Computed values

At the SCAN level, monoclinic Al2MgSeS3 (Cm, #8) (remark: doubtful: it includes the strain energy of another functional's geometry) shows an enthalpy of mixing ΔH_mix from the I-42m end members MgAl2Se4 and MgAl2S4 of 3.856 meV atom⁻¹.